Calculated properties

| crystal | symmetry | case | method | remark | result | observed |
|---|---|---|---|---|---|---|
| ErP(001) | Fm-3m, cubic | 5.6 Å thick film | r2SCAN | not the ground state | surface energy γ 0.76 J/m2 | - |
| GaSe | - | Si substituting for Ga in a sheet, 1 in 18 | PBEsol+D3 | doubtful | total spin magnetic moment of the cell 0.396 μB; largest atomic spin magnetic moment 0.018 μB | - |
| FeCoPtNi | Pmmm, orthorhombic | - | PBEsol | - | ΔHf -0.13 eV per atom | - |
| Sc5GaN6 | P-62m, hexagonal | - | PBEsol | - | transverse sound velocity vt of the polycrystalline aggregate 4.119 km s⁻¹; elastic-constant Debye temperature TD 587.5 K | - |
| TaNbN | Cm, monoclinic | neutral N vacancy (site 2 of 2), pure-element reservoirs, 27-atom supercell | PET-MAD-S 1.6 (machine-learned potential) | - | ΔEf 3.89 eV | - |
| ZrS2 | Pca21, orthorhombic | - | LDA | doubtful: it includes the strain energy of another functional's geometry | ΔHf -1.64 eV per atom | ZrS2 (P-3m1): formation enthalpy -135.3 kcal/mol (298 K) |
| CuPt-ordered Ga2AsSb | R3m | (11-20) surface, 4.2 Å film | r2SCAN | doubtful: it includes the strain energy of another functional's geometry | surface energy γ 0.46 J/m2 | - |
| chalcopyrite ZnGeP2(110) | - | 5.8 Å thick film | PBE | - | valence band maximum below the vacuum level 5.41 eV | - |
| In2GaAlN4(11-20) | P3m1, trigonal | 6.7 Å thick film | PBE | - | calculated E_gap 0.97 eV | - |
| ordered Cd0.5Zn0.5Te(11-20) | P3m1, trigonal | 6.6 Å thick film | r2SCAN | - | calculated smallest direct gap 2.389 eV | - |
| Y4Sc2AlInN8 | P1, triclinic | - | MACE-MPA-0 (machine-learned potential) | - | mean atomic volume 13.3 Å³/atom | - |
| Mo2GaC MAX phase | P63/mmc | - | MS2 | - | density of states within about 0.4 eV of the Fermi energy 0.581 states/eV per atom | - |
| PdAuSn8 | C222, orthorhombic | - | PBE | doubtful: it includes the strain energy of another functional's geometry | ΔHf -0.09 eV per atom | - |
| zinc-blende GaAs(110) | - | 6.0 Å thick film | PBEsol | - | mean distance to the closest neighbouring atom 2.458 angstrom; film thickness (nucleus to nucleus) 4.503 angstrom; shortest interatomic distance 2.445 angstrom | - |
| ZrGeSi | F222 | (110) surface, 8.9 Å film | LDA | - | density of states within about 0.4 eV of the Fermi energy 0.559 states/eV per atom | - |
| YCo2Ge2 | I4/mmm, tetragonal | neutral Co vacancy, pure-element reservoirs, 25-atom supercell | LDA | doubtful: it includes the strain energy of another functional's geometry | ΔEf 0.86 eV | - |